Simulation summary

We ran rev-vdW-DF2 on the surface reaction HCOOH(ads) + F(ads) → HCOO(ads) + HF(ads) on Mo(321) and found that its O-H separation at the saddle point for the dissociating bond is 1.25 Å, its r(H···F) of the newly forming bond in the transition structure is 1.15 Å, its absolute value of the transition-state imaginary frequency, frozen slab is 404 cm^-1, its net Bader charge on the adsorbate in the activated complex is -1.49 e and its zero-point energy correction to the forward activation energy is -0.12 eV.
When the decomposition of H2O* into OH* and H* over the Mo/Si-terminated (110) facet of MoSi2 in its tetragonal phase is calculated with rev-vdW-DF2, the O-H separation at the saddle point for the dissociating bond is 1.47 Å, the absolute value of the transition-state imaginary frequency, frozen slab is 1098 cm^-1, the net Bader charge on the adsorbate in the activated complex is -0.61 e and the zero-point energy correction to the forward activation energy is -0.18 eV.
When loss of one H atom from adsorbed CH3OH to the surface, forming CH3O* and H*, on Si-terminated CoSi2(111) is calculated with rev-vdW-DF2, the O-H separation at the saddle point for the dissociating bond is 1.29 Å, the absolute value of the transition-state imaginary frequency, frozen slab is 1174 cm^-1, the net Bader charge on the adsorbate in the activated complex is -0.42 e and the zero-point energy correction to the forward activation energy is -0.19 eV.
When the surface reaction H2O(ads) → OH(ads) + H(ads) on C49-TiSi2(021) with Si termination (lattice parameters a < c < b) is calculated with rev-vdW-DF2 (remark: the surface itself rearranges), the O-H separation at the saddle point for the dissociating bond is 1.28 Å, the absolute value of the transition-state imaginary frequency, frozen slab is 1176 cm^-1, the net Bader charge on the adsorbate in the activated complex is -0.44 e and the zero-point energy correction to the forward activation energy is -0.15 eV.
When the reaction acac* + CH3OH* → Hacac* + CH3O* on Rh(111) (Hacac: acetylacetone (enol), acac: acetylacetonate) is calculated with rev-vdW-DF2, the O-H separation at the saddle point for the dissociating bond is 1.90 Å, the r(O···H) of the newly forming bond in the transition structure is 1.01 Å, the absolute value of the transition-state imaginary frequency, frozen slab is 52 cm^-1, the net Bader charge on the adsorbate in the activated complex is -0.78 e and the zero-point energy correction to the forward activation energy is -0.05 eV.
We ran rev-vdW-DF2 on the reaction Hdmap* → dmap* + H* on Al-terminated θ-CuAl2(001) (Hdmap: 1-dimethylamino-2-propanol, dmap: 1-dimethylamino-2-propoxide) and found that its O-H separation at the saddle point for the dissociating bond is 1.31 Å, its absolute value of the transition-state imaginary frequency, frozen slab is 1258 cm^-1, its net Bader charge on the adsorbate in the activated complex is -1.04 e and its zero-point energy correction to the forward activation energy is -0.18 eV.
We ran rev-vdW-DF2 on H2O(a) + Cl(a) → HCl(a) + OH(a) on NbSi2(10-12) (Si-terminated) and found that its O-H separation at the saddle point for the dissociating bond is 1.20 Å, its r(H···Cl) of the newly forming bond in the transition structure is 1.58 Å, its absolute value of the transition-state imaginary frequency, frozen slab is 249 cm^-1, its net Bader charge on the adsorbate in the activated complex is -0.75 e and its zero-point energy correction to the forward activation energy is -0.11 eV.
We ran rev-vdW-DF2 on acac* + CH3CH2OH* → Hacac* + CH3CH2O* on Ru(0001) (Hacac: acetylacetone (enol), acac: acetylacetonate) and found that its O-H separation at the saddle point for the dissociating bond is 1.15 Å, its r(O···H) of the newly forming bond in the transition structure is 1.29 Å, its absolute value of the transition-state imaginary frequency, frozen slab is 399 cm^-1, its net Bader charge on the adsorbate in the activated complex is -1.10 e and its zero-point energy correction to the forward activation energy is -0.13 eV.
We ran rev-vdW-DF2 on CH3C(CH3)OH(ads) → CH3C(CH3)O(ads) + H(ads) on the Ir(111) surface and found that its O-H separation at the saddle point for the dissociating bond is 1.45 Å, its absolute value of the transition-state imaginary frequency, frozen slab is 930 cm^-1, its net Bader charge on the adsorbate in the activated complex is -0.19 e and its zero-point energy correction to the forward activation energy is -0.19 eV.
We ran rev-vdW-DF2 on the loss of one H atom from adsorbed COOH to the Al/Co-terminated CoAl(110) surface, leaving CO2* and H* and found that its O-H separation at the saddle point for the dissociating bond is 1.44 Å, its absolute value of the transition-state imaginary frequency, frozen slab is 1311 cm^-1, its net Bader charge on the adsorbate in the activated complex is -1.03 e and its zero-point energy correction to the forward activation energy is -0.23 eV.
When the CH3NCHC(CH2)OH* → CH3NCHC(CH2)O* + H* step on the Ni-terminated δ-Ni2Si(100) slab (axes b < a < c) is calculated with rev-vdW-DF2, the O-H separation at the saddle point for the dissociating bond is 1.50 Å, the absolute value of the transition-state imaginary frequency, frozen slab is 787 cm^-1, the net Bader charge on the adsorbate in the activated complex is -0.59 e and the zero-point energy correction to the forward activation energy is -0.20 eV.
We ran rev-vdW-DF2 on CH3OH(ads) → CH3O(ads) + H(ads) on the Co(0001) surface and found that its O-H separation at the saddle point for the dissociating bond is 1.30 Å, its absolute value of the transition-state imaginary frequency, frozen slab is 1260 cm^-1, its net Bader charge on the adsorbate in the activated complex is -0.35 e and its zero-point energy correction to the forward activation energy is -0.21 eV.
When H2O(ad) + Cl(ad) → HCl(ad) + OH(ad) on RhSi(011) (MnP prototype, Si termination, b < a < c) is calculated with rev-vdW-DF2, the O-H separation at the saddle point for the dissociating bond is 1.23 Å, the r(H···Cl) of the newly forming bond in the transition structure is 1.56 Å, the absolute value of the transition-state imaginary frequency, frozen slab is 306 cm^-1, the net Bader charge on the adsorbate in the activated complex is -0.74 e and the zero-point energy correction to the forward activation energy is -0.12 eV.
When H2O* + O* → 2 OH* on the Al-terminated Al3Ta(110) surface is calculated with rev-vdW-DF2, the O-H separation at the saddle point for the dissociating bond is 1.32 Å, the r(H···O) of the newly forming bond in the transition structure is 1.18 Å, the absolute value of the transition-state imaginary frequency, frozen slab is 742 cm^-1, the net Bader charge on the adsorbate in the activated complex is -1.76 e and the zero-point energy correction to the forward activation energy is -0.12 eV.
We ran rev-vdW-DF2 on loss of one H atom from adsorbed MoO(OH)Cl2 to the surface, forming MoO2Cl2* and H*, on Si-terminated Mo5Si3(110) (remark: a lower path, on which other bonds change too, may exist; the barrier may be far too high, as the path may not begin at the reactant's lowest pose) and found that its O-H separation at the saddle point for the dissociating bond is 1.34 Å, its absolute value of the transition-state imaginary frequency, frozen slab is 1368 cm^-1, its net Bader charge on the adsorbate in the activated complex is -2.41 e and its zero-point energy correction to the forward activation energy is -0.19 eV.
We ran rev-vdW-DF2 on the loss of one H atom from adsorbed COH to the Al/Ni-terminated NiAl(110) surface, leaving CO* and H* and found that its O-H separation at the saddle point for the dissociating bond is 1.35 Å, its absolute value of the transition-state imaginary frequency, frozen slab is 1452 cm^-1, its net Bader charge on the adsorbate in the activated complex is -1.65 e and its zero-point energy correction to the forward activation energy is -0.18 eV.